gaseous EtPO3H2⁺, doublet, cation of: ethylphosphonic acid
functional: ωB97X-D3(BJ)
vibrational zero-point energy: 2.712 eV

gaseous Si2F6, name: hexafluorodisilane
functional: ωB97X-D3(BJ)
vibrational zero-point energy: 0.543 eV
harmonic frequency of the softest vibrational mode: 46 cm⁻¹
ω_max (harmonic): 990 cm⁻¹

gaseous P(CF3)3⁺, doublet, cation of: tris(trifluoromethyl)phosphine
functional: ωB97X-D3(BJ)
vibrational zero-point energy: 1.224 eV

gaseous Sb4⁻, doublet, anion of: tetraantimony
functional: ωB97X-D3(BJ)
vibrational zero-point energy: 0.067 eV

gaseous PtBr⁻, singlet, anion of: platinum monobromide
functional: ωB97X-D3(BJ)
vibrational zero-point energy: 0.015 eV
vibrational wavenumber in the harmonic approximation: 249 cm⁻¹

gaseous YCl3(NCMe), name: (acetonitrile)trichloroyttrium
functional: ωB97X-D3(BJ)
vibrational zero-point energy: 1.369 eV

gaseous Ag(O2CH)⁻, doublet, anion of: (formato)silver
functional: ωB97X-D3(BJ)
vibrational zero-point energy: 0.590 eV
harmonic frequency of the softest vibrational mode: 50 cm⁻¹
ω_max (harmonic): 2833 cm⁻¹

gaseous Hf(OEt)3, name: triethoxohafnium
functional: ωB97X-D3(BJ)
vibrational zero-point energy: 5.729 eV